orthorhombic MgVGaO4 [Imma] was studied in DFT-r2SCAN (remark: doubtful: the cells may differ in a second way, such as a distortion that only some of them made, so their differences needn't come from the stated change), where its density of states within about 0.4 eV of the Fermi level equals 0.268 states/eV per atom.

Si on the Al site (next to 2 Al, 4 B and 8 Fe) in tetragonal Fe4Al3B2 [P4/mmm] (site fraction 1/12) was studied in DFT (LDA), where its density of states within about 0.4 eV of the Fermi level equals 0.505 states/eV per atom.

Within DFT-PBEsol, a neutral Pd vacancy (14-fold site) in hexagonal V3Pd4 [P6/mmm] (cell size N_atoms = 28) is found to have a density of states within about 0.4 eV of the Fermi level of 0.958 states/eV per atom.

The neutral O interstitial in orthorhombic Ge2Si5C [Amm2] (cell size N_atoms = 32) was studied in v2-sregTM, where its density of states within about 0.4 eV of the Fermi level equals 0.078 states/eV per atom.

Within vdW-DF3-opt1, rhombohedral W6Ni7 [R-3m] is found to have a density of states within about 0.4 eV of the Fermi level of 1.073 states/eV per atom.

cubic RhPdCuIn [F-43m] was studied in DFT (LDA), where its density of states within about 0.4 eV of the Fermi level equals 0.325 states/eV per atom.

Within DFT-r2SCAN, neutral antisite Cu on the In sublattice in trigonal La3Rh2CuIn3 [P31m] (cell size N_atoms = 27) is found to have a density of states within about 0.4 eV of the Fermi level of 0.640 states/eV per atom.

trigonal Ta2WMoN4 [P3m1] was studied in DFT-PBEsol, where its density of states within about 0.4 eV of the Fermi level equals 0.293 states/eV per atom.